Calculated properties

Mo2WSe2Te4 in P-6m2, no. 187, (0001)-plane biaxial strain: -1.5% | rVV10 | atomic volume: 25 Å³/atom